{"formula": "wurtzite gallium mononitride", "sg": "P6_3mc, no. 186", "case": "pair made of a missing N atom and Ga-site Mn, charge +1, spin 2, about Cs symmetry, nucleus: Ga with 3 N at 1.93 to 1.95 Å, 3.26 Å from the atom with the most spin, mean of 2 alike", "xc": "DD-PBE0 on HSE06 geometries", "remark": "the isotropic part lacks core polarization", "isotropic hyperfine parameter a(⁶⁹Ga) [MHz]": 15.3, "b(⁶⁹Ga) (axial hf term, A∥ = a + 2b) [MHz]": 1.39}